Compound; Symmetry; System; Theory; Result
KNaCu2Se2; P-3m1; -3% biaxial strain in the (0001) plane; HSE06 hybrid DFT; "lattice constant a 4.044 Å; lattice constant c 9.102 Å; density 4.471 g/cm³; mean distance to the nearest neighbour 2.638 Å; shortest distance from Na to its first shell of neighbours 3.098 Å; longest distance from Na to its first shell of neighbours 3.137 Å"
tetragonal Mg2GeSiN4; I-4; -; MACE-MPA-0+D3(BJ) (machine-learned potential); "shear modulus (Hill average) 90.85 GPa; Young's modulus (Hill average) 230.4 GPa; elastic constant C11 256.0 GPa; elastic constant C12 112.5 GPa; elastic constant C13 142.6 GPa; elastic constant C33 189.8 GPa"
trigonal Al3In3NP5; P3m1; ε_[1-100] = +1.5%, uniaxial; r2SCAN meta-GGA; volume 21.5 Å³ per atom
tetragonal Cu2Mg2Cd; I4/mmm; -; optB88-vdW; formation energy 0.15 eV per atom